DFT results

Ta on the W site at the (114)[11̄0] symmetric tilt grain boundary in C11b WSi₂ (solute concentration at the boundary of 1 atom/0.82 nm²) was studied in GGA-PBEsol (remark: not checked against measurements), where its minimum segregation energy over all sites, relative to a substitutional site in bulk WSi₂ (negative if bound) equals -0.32 eV.